compound & space group & case & method & remark & result \\
\hline
rhombohedral PbGeMo2Te6 & R3 & +1% biaxial strain in the (0001) plane & LDA & - & density of states within about 0.2 eV of the Fermi level 0.575 states/eV per atom; spin polarisation near the Fermi level 48.37 %; largest spin moment on one atom 1.644 μB \\
rhombohedral TiTaCV & R3m & - & RPBE & - & density of states within about 0.2 eV of the Fermi level 1.002 states/eV per atom; mean Fermi velocity 2.662 10⁵ m/s \\
VAg3 & Pm-3m & +1% uniaxial strain along [111] & LDA & - & density of states within about 0.2 eV of the Fermi level 0.776 states/eV per atom; mean Fermi velocity 3.231 10⁵ m/s; spin polarisation near the Fermi level 33.02 %; largest spin moment on one atom 2.627 μB \\
hexagonal TiReSe4 & P-6m2 & - & PBEsol & - & density of states within about 0.2 eV of the Fermi level 0.748 states/eV per atom; largest spin moment on one atom 0.000 μB \\
HfNbGe4 & F222 & +1.5% biaxial strain in the (001) plane & PBE+rVV10L & - & density of states within about 0.2 eV of the Fermi level 0.327 states/eV per atom \\
Hg3Ga3Se2STe3 & - & 2D sheet & PBEsol & doubtful & density of states within about 0.2 eV of the Fermi level 0.223 states/eV per atom \\
trigonal MgLi2SiO4 & P-3m1 & - & PBE & - & density of states within about 0.2 eV of the Fermi level 0.465 states/eV per atom \\
tetragonal HfTi2C3 & I4/mmm & - & PBEsol & - & density of states within about 0.2 eV of the Fermi level 0.145 states/eV per atom \\